First-principles data

Cd3ZnO4 in Cmmm, #65 was studied in r²SCAN + SOC (remark: The undoped crystal's own electrons and holes change the coefficient by 10 μV/K or more up to 10¹⁹ per cm³ at 300 K, up to 10²⁰ at 600 K and up to 10²⁰ at 900 K, and the second set's often at heavier doping and lower temperature too. Those values, of which some even have their sign reversed, hang on the gap, and on giving electrons and holes the same relaxation time. r2SCAN usually makes a gap too narrow. HSE06 gives these bands a gap of 0.92 eV), where its intrinsic Seebeck coefficient at 300 K equals -100 uV/K, its intrinsic Seebeck coefficient at 600 K equals -49 uV/K and its intrinsic Seebeck coefficient at 900 K equals -34 uV/K.
CuMg2GaS4 in I-42m was studied in r2SCAN, where its ε_inf equals 5.21, its ε_ionic equals 2.41, its optical index n equals 2.28, its birefringence Δn equals 0.103, its reflectivity below the band gap equals 0.153 and its electronic polarizability αe equals 23.0 Å³ per formula unit.
Electrons in MoAl5 in P6322 was studied in HSE06 + SOC, where its Seebeck coefficient at 300 K and a carrier concentration of 1e+18 cm⁻³ equals 3 uV/K, its Seebeck coefficient at 300 K and a carrier concentration of 1e+19 cm⁻³ equals 3 uV/K, its Seebeck coefficient at 300 K and a carrier concentration of 1e+20 cm⁻³ equals 3 uV/K and its Seebeck coefficient at 300 K and a carrier concentration of 1e+21 cm⁻³ equals 2 uV/K.
Within r²SCAN+U, SrMoF6 in P312, #149 (remark: without LO-TO splitting) is found to have a highest phonon wavenumber at q = 0 (without LO–TO splitting) of 612 cm-1.
Within r2SCAN, RbLaO2 in R-3m, #166 (remark: without LO-TO splitting) is found to have a highest phonon wavenumber at q = 0 (without LO–TO splitting) of 418 cm-1.
Within r2SCAN, Mg3MoN4 in Pmn2_1, #31 (at 300 kelvin) is found to have a lattice thermal conductivity of 40 W/(m·K), an isotopically pure lattice thermal conductivity of 43 W/(m·K), a phonon thermal conductivity for a grain size of 100 nm of 17 W/(m·K), a lattice component of thermal diffusivity of 17 mm²/s, a CV per unit volume of 2.29 MJ/(m³ K) and a mode-heat-capacity-weighted average anharmonic linewidth as a percentage of frequency of 0.65.
Within r2SCAN, Bi6HfO8(PO4)2 in C2, #5 (remark: without LO-TO splitting) is found to have a highest phonon wavenumber at q = 0 (without LO–TO splitting) of 1118 cm-1.
Within r2SCAN, Ba2TiSnO6 in Fm-3m, #225 (at 300 kelvin) is found to have an upper cut-off frequency enclosing 50% of the integrated spectral thermal conductivity κ(ω) of 74 cm-1 and an upper cut-off frequency enclosing 90% of the integrated spectral thermal conductivity κ(ω) of 269 cm-1.